{"formula": "one Ir adatom at the triangular-microfaceted B step of the Rh(111) surface", "xc": "transition-state theory on PBEsol", "remark": "the same calculation in r2SCAN+rVV10 missed its lab check on barriers; the adatom is metastable, as it's lower once it enters or rearranges the surface", "hop frequency per pathway on the terrace at 25 °C [s⁻¹]": 5.5e+07, "hop frequency per pathway on the terrace at 100 °C [s⁻¹]": 4.6e+08, "hop frequency per pathway on the terrace at 250 °C [s⁻¹]": 5.1e+09, "hop frequency per pathway on the terrace at 400 °C [s⁻¹]": 1.9e+10}
{"formula": "single Cu adatom at an A-type step on Cu(111) with Ge in every other edge site", "xc": "transition-state theory on r2SCAN+rVV10", "remark": "this method missed its lab check on barriers; the added element's arrangement is assumed; only a scale, as the barrier is under 3 kT", "hop frequency per pathway on the terrace at 100 °C [s⁻¹]": 1.1e+11, "hop frequency per pathway on the terrace at 250 °C [s⁻¹]": 2.6e+11, "hop frequency per pathway on the terrace at 400 °C [s⁻¹]": 4.1e+11}
{"formula": "single Ir adatom at a B-type step on Ir(111) with Mn in every other edge site", "xc": "transition-state theory on PBEsol", "remark": "the same calculation in r2SCAN+rVV10 missed its lab check on barriers; the adatom is metastable, as it's lower once it enters or rearranges the surface; the added element's arrangement is assumed", "hop frequency per pathway on the terrace at 25 °C [s⁻¹]": 530000, "hop frequency per pathway on the terrace at 100 °C [s⁻¹]": 1.2e+07, "hop frequency per pathway on the terrace at 250 °C [s⁻¹]": 3.9e+08, "hop frequency per pathway on the terrace at 400 °C [s⁻¹]": 2.8e+09}
{"formula": "single Ru adatom at an A step (with a square microfacet), with Cu in every third site of its edge, of Ru(0001)", "xc": "transition-state theory on r2SCAN+rVV10 with PBEsol's prefactor", "remark": "this method missed its lab check on barriers; the program warned about an electronic state; the slab's magnetism may be an artefact; the added element's arrangement is assumed", "hop frequency per pathway on the terrace at 25 °C [s⁻¹]": 21, "hop frequency per pathway on the terrace at 100 °C [s⁻¹]": 3800, "hop frequency per pathway on the terrace at 250 °C [s⁻¹]": 1.4e+06, "hop frequency per pathway on the terrace at 400 °C [s⁻¹]": 3.7e+07}
{"formula": "isolated silver adatom at an A step on Ag(111)", "xc": "transition-state theory on r2SCAN+rVV10", "remark": "this method missed its lab check on barriers; only a scale, as the barrier is under 3 kT", "hop frequency per pathway on the terrace at 25 °C [s⁻¹]": 1e+11, "hop frequency per pathway on the terrace at 100 °C [s⁻¹]": 1.7e+11, "hop frequency per pathway on the terrace at 250 °C [s⁻¹]": 3.1e+11, "hop frequency per pathway on the terrace at 400 °C [s⁻¹]": 4.2e+11}
{"formula": "Mo/W(110), single adatom at a close-packed step", "xc": "transition-state theory on PBEsol with r2SCAN+rVV10's prefactor", "remark": "the same calculation in r2SCAN+rVV10 missed its lab check on barriers", "hop frequency per pathway on the terrace at 25 °C [s⁻¹]": 0.0053, "hop frequency per pathway on the terrace at 100 °C [s⁻¹]": 4.5, "hop frequency per pathway on the terrace at 250 °C [s⁻¹]": 9700, "hop frequency per pathway on the terrace at 400 °C [s⁻¹]": 690000}
{"formula": "a single Ti adatom at a close-packed step of Mo(110)", "xc": "transition-state theory on RPBE with r2SCAN+rVV10's prefactor", "remark": "the same calculation in r2SCAN+rVV10 missed its lab check on barriers", "hop frequency per pathway on the terrace at 25 °C [s⁻¹]": 6.8e+06, "hop frequency per pathway on the terrace at 100 °C [s⁻¹]": 9.3e+07, "hop frequency per pathway on the terrace at 250 °C [s⁻¹]": 1.8e+09, "hop frequency per pathway on the terrace at 400 °C [s⁻¹]": 9.7e+09}
{"formula": "a single Al adatom at a close-packed step of Al(100)", "xc": "transition-state theory on RPBE with r2SCAN+rVV10's prefactor", "remark": "the same calculation in r2SCAN+rVV10 missed its lab check on barriers", "hop frequency per pathway on the terrace at 25 °C [s⁻¹]": 13000, "hop frequency per pathway on the terrace at 100 °C [s⁻¹]": 740000, "hop frequency per pathway on the terrace at 250 °C [s⁻¹]": 7.8e+07, "hop frequency per pathway on the terrace at 400 °C [s⁻¹]": 1e+09}
{"formula": "isolated cobalt adatom at an A step on Co(0001)", "xc": "transition-state theory on RPBE", "remark": "the same calculation in r2SCAN+rVV10 missed its lab check on barriers", "hop frequency per pathway on the terrace at 25 °C [s⁻¹]": 2.8e+10, "hop frequency per pathway on the terrace at 100 °C [s⁻¹]": 6.9e+10}